{"compound": "C in place of Ge or Si at the interface of Si0.75Ge0.25 on Si(001)", "system": "1.69×10¹⁴ per cm²", "method": "r2SCAN meta-GGA", "remark": "the alloy is an ordered stand-in", "segregation energy relative to bulk silicon [eV]": -0.04, "interface segregation energy with respect to a bulk-like site in Si0.75Ge0.25 [eV]": -0.10, "ΔE for impurity transfer (bulk Si → bulk Si0.75Ge0.25) [eV]": 0.06, "band line-up shift (Si0.75Ge0.25 minus Si) [eV]": -0.01}
{"compound": "TiN(001) coating on Sr-terminated orthorhombic perovskite-type SrHfO3(010)", "method": "r2SCAN+rVV10", "remark": "this method failed a lab check: a work of adhesion's change between two substrates", "W_sep [J/m^2]": 0.98, "work of adhesion (limited to the metal's work of cohesion) [J/m^2]": 0.98, "Young–Dupré contact angle [degrees]": 117}
{"compound": "F-43m InAs(111)A on R-3m GeSb2Te4(0001)", "method": "r2SCAN+rVV10 with HSE06 band edges", "valence-band offset (InAs minus GeSb2Te4) [eV]": 0.24}
{"compound": "Sn(100) coating on MnP-type IrSi(010)", "method": "r2SCAN+rVV10", "W_sep [J/m^2]": 2.18, "Young–Dupré contact angle [degrees]": 0, "interlayer distance at the interface [angstrom]": 2.07}
{"compound": "F-43m InP(110) on F-43m CdSe(110), fit 2", "method": "r2SCAN+rVV10", "W_sep [J/m^2]": 0.58, "smallest atom-to-atom distance between the two slabs [angstrom]": 2.33, "interfacial dipole [eV]": -0.05}
{"compound": "Fd-3m NdPt2(111) on Pm-3m RuAl(111)", "method": "r2SCAN+rVV10", "W_sep [J/m^2]": 3.94, "shortest nearest-neighbour distance across the interface [angstrom]": 2.41, "contact potential difference [eV]": -0.96}
{"compound": "a-ZrO2 covered by crystalline TiN, with 2 interfacial O atoms per nm²", "method": "r2SCAN meta-GGA", "remark": "a learned potential made the glass", "work function of the separated electrode [eV]": 4.645, "work of separation W_sep without relaxation [J/m^2]": 3.585}
{"compound": "film of ScFe2 on α-Ga2O3(0001)", "method": "r2SCAN meta-GGA", "areal energy density of the interface [J/m^2]": -4.25}